DFT results

We ran r²SCAN on SiGe (P$\bar{6}$m2, #187) and found that its volume is 21 Å³/atom.

We ran HSE06 on GaBPSb (Cm, #8) and found that its density of states within about 0.4 eV of the Fermi level is 0.031 states/eV per atom.

When the (10-10) surface of DyCuAl (P-62m) (6.0 Å film) is calculated with GGA-PBEsol (remark: doubtful), the net magnetic moment is 0.5 μB/atom.

When Ga substituting for Zn in NaZnP (P63/mmc) (1 in 8) is calculated with HSE06 (remark: doubtful: a missing or small moment may come from starting with too little spin, or none), the calculated widest gap near the Fermi level is 1.358 eV, the net spin moment of the cell is 0.000 μB and the largest spin moment on one atom is 0.000 μB.